{"compound": "ordered Sn0.5Ge0.5Te", "space_group": "R3m", "system": "Te-on-Ge antisite defect (Te_Ge), in the growth environment that most promotes this defect", "method": "r2SCAN+rVV10 with HSE06 band edges", "remark": "further charges may be stable", "formation energy for EF in the middle of the band gap [eV]": 0.83}